Calculated properties

At the r²SCAN molecular dynamics level, the recoil ejection of SiH from the surface of Si0.5Ge0.5(100)-(2×1), with one H on each dimer atom, then modified (added O: 1.6 per nm²) (kick along the outward normal to the group SiH as a whole, which has 2 Si-Ge and 1 Si-O bonds to the surface and whose Si lies 1.36 Å below the highest atom, 1.22 nm² cell at 0 K, one trajectory after a recoil of 11.69 eV) shows a z(6.11 fs) − z(0) for SiH of 0.53 angstrom, a z(12.92 fs) − z(0) for SiH of 1.06 angstrom, a z(19.96 fs) − z(0) for SiH of 1.51 angstrom, a z(30.08 fs) − z(0) for SiH of 2.03 angstrom, a z(42.14 fs) − z(0) for SiH of 2.53 angstrom and a z(56.86 fs) − z(0) for SiH of 3.03 angstrom. According to HSE06 ΔSCF on r²SCAN+rVV10 geometries, a surface Al atom (bonded to 3 N, and to C of the adsorbate; 1.6 Å below the adsorbate-free surface's top heavy atom) beside reacted ZnEt2 (split into C2H5Zn (on F) and C2H5 (on Al)) on AlN(0001) with 3/4 ML of F (1 ML = one per top-layer Al atom) (adsorbed at an areal density of 1.00/nm²) (remark: its lab check passed, but had no case like this; the slab has an unscreened polarization field; the slab's own field lowers the top's lines by roughly 0.55 eV against the substrate's; its calibration, in a metal, may not carry over; other products may be lower) has an Al 2p3/2 binding energy (referenced to the vacuum level of the adsorbate-free surface, calibrated to one measured line) of 79.14 eV. At the B2GP-PLYP-D3(BJ)//ωB97X-D3(BJ) level, gaseous VCl3(NHtBu) (name: (tert-butylamido)trichlorovanadium) (remark: not checked against measurements; spin-contaminated; an electronic state is unsure) shows an E(neutral) − E(anion) at the anion's equilibrium geometry of 4.09 eV. At the r²SCAN+rVV10 level, the etch step *Ga + *OH + HBr(g) → *Ga-Br + H2O(g) (HBr turning OH into H2O; once the site has reacted with 1 HBr) on bare β-Ga2O3(010) (1.37 nm² cell) (remark: not checked against measurements; a barrierless path may exist; the barrier may be largely the molecule's release from another site; the surface is metastable, as it has a lower form) shows an E(TS) − E(adsorbed reactants) of 0.51 eV, a relative TS energy (separated reactants = 0) of -0.19 eV and an activation energy of the reverse reaction starting from the adsorbed products of 1.28 eV. According to r²SCAN+rVV10, a gain peak (mostly the C-C stretch of CH bonded to two C and Ru) in the infrared difference spectrum (after less before, reacting groups only, field normal to the surface, 20 cm-1 line width) of the step RuCp2 → Ru(C5H5)* + C5H5* on pristine W(110) slab (slab model with a cell area of 1.1 nm²) (remark: such values missed their lab check in r2SCAN+rVV10; the product may have lower forms) has a harmonic frequency of 1131 cm-1. According to DFT (r2SCAN), a Ga atom (bonded to 5 O; to 6 O without the defect; 2.17 Å from the defect) at an O vacancy holding one H (charge +1; as H on metal; the missing O was bonded to 3 In and 1 Ga; nearest metals In at 2.1 Å, Ga at 2.2 Å, In at 2.2 Å, In at 2.5 Å and In at 3.4 Å) in amorphous In-Ga oxide (In:Ga = 3:1) (remark: not checked against measurements; a learned potential made the glass; without the cell's charged background, about 0.2 eV higher per unit of positive charge; with the core hole its sign may differ) has an initial-state gallium 1s core-electron binding energy minus its mean value in the film without defects of 0.00 eV and a defect-induced initial-state shift in the Ga 1s binding energy of the same atom of 0.52 eV. According to LAK on r²SCAN geometries, an O atom (bonded to 2 In and 1 Ga; 3.19 Å from the defect) at an O vacancy (charge 0; the missing O was bonded to 3 In and 1 Ga; nearest metals In at 1.7 Å, In at 2.0 Å, In at 2.4 Å, Ga at 2.4 Å and Ga at 3.4 Å) in amorphous In-Ga oxide (In:Ga = 1:1) (remark: such values missed their lab check; a learned potential made the glass) has a C_Q(¹⁷O) of 3.69 MHz. At the r²SCAN with semicore states level, the 48 In atoms in a-In–Ga–Zn–O with cation ratio In:Ga:Zn = 4:1:1 (no defects, quench #7) (remark: such values missed their lab check, which had only other elements; a learned potential made the glass) shows an all-site mean magnitude of C_Q (e²qQ/h) for ¹¹⁵In of 199 MHz, an average magnitude of C_Q(¹¹⁵In) for the 6 In atoms bonded to 4 O of 224 MHz, an average magnitude of C_Q(¹¹⁵In) for the 15 In atoms bonded to 5 O of 204 MHz and an average magnitude of C_Q(¹¹⁵In) for the 26 In atoms bonded to 6 O of 190 MHz. According to r²SCAN+rVV10, the band of the O-H stretch of OH bonded to two Al (the higher in wavenumber of 2 such; 2 modes per cell) at the reacting site before the step O-H* + Ru(EtCp)2 → O-Ru(EtCp)* + EtCpH on (0001)-oriented α-Al₂O₃ with a hydroxylated surface (15.3 bridging OH sites/nm²) (slab model with a cell area of 1.4 nm²) has an average bond length for the stretching mode of 0.957 angstrom and a longitudinal Cartesian force constant between the bonded atoms of 51.1 eV/Å². According to r²SCAN+rVV10, one N2 molecule in GeSe in non-crystalline form (most stable site in a single supercell, center 3.33 Å from the nearest unperturbed host atom, shortest guest–host distance d(N–Ge) = 3.27 Å, static) (remark: a learned potential made the glass) has a highest harmonic vibrational wavenumber of the guest in the rigid glass of 2470 cm-1, a harmonic wavenumber ν̃ of the 2nd highest guest mode in a rigid glass matrix of 120 cm-1, a 3rd highest guest harmonic frequency in the frozen-host approximation of 100 cm-1, a 4th highest harmonic frequency of the guest (host atoms fixed) of 100 cm-1, a 5th highest harmonic frequency of the guest (host atoms fixed) of 80 cm-1 and a 6th highest harmonic frequency of the guest (host atoms fixed) of 50 cm-1. At the transition-state theory on PBEsol with r²SCAN+rVV10's prefactor level, an adsorbed Ni monomer on compressively strained Au(111) (1.5%, biaxial) (remark: not checked against measurements; only a scale, as the barrier is under 3 kT) shows a hopping rate per path in the easiest direction at 400 °C of 2.7e+11 s⁻¹. According to B3LYP-D4/C-PCM, hydrolysis of the Si–O bond in the SiO₂ cluster model Si(OH)₂F-OSi(OH)₃ by H2O in aqueous solution (in neat water with 2 additional explicit waters, associative route) (remark: this method missed its lab check) has a ΔG(lower → upper point) at T = 25 °C using the barrier-determining pair from ωB97M-V of 54.1 kJ mol⁻¹.